formula, symmetry, case, method, result
Cu2AlSb, Pmn21, -1.5% uniaxial strain along [001], PET-OMat-S (machine-learned potential), mean atomic volume 16.9 Å³ per atom
ordered Sn0.625Si0.375, P3m1, "+1.5% biaxial strain in the (0001) plane, other dimensions held", MACE-MPA-0 (machine-learned potential), strain energy 4.397 meV/atom; mean in-plane stress (negative in compression) 1.538 GPa